DFT results

silicon-I, W at an interstitial site, charge state 0 by DFT-r2SCAN (remark: such values missed their lab check; one k-point can split like atoms by about 0.3 eV; the frozen core may make Si's shifts 10 to 20% too large) → initial-state contribution to the Si 2p XPS binding-energy shift from the pristine crystal, averaged over 4 atoms 2.4 Å from the defect centre 0.43 eV, initial-state contribution to the Si 2p XPS binding-energy shift from the pristine crystal, averaged over 3 atoms 2.7 Å from the defect centre 0.09 eV, initial-state contribution to the Si 2p XPS binding-energy shift from the pristine crystal, averaged over 3 atoms 2.8 Å from the defect centre 0.09 eV, initial-state contribution to the Si 2p XPS binding-energy shift from the pristine crystal, averaged over 5 atoms 4.5 Å from the defect centre 0.02 eV, initial-state contribution to the Si 2p XPS binding-energy shift from the pristine crystal, averaged over 4 atoms 4.8 Å from the defect centre 0.13 eV